Calculations on W<sub>2</sub>PtIr [Amm2, orthorhombic] with r²SCAN+SOC yield a density of states within about 0.2 eV of the Fermi level of 0.708 states/eV per atom.